the LaRhBi2 (100) surface (P4/nmm, no. 129) was studied in r2SCAN+rVV10, where its surface formation energy equals 0.9 J/m2.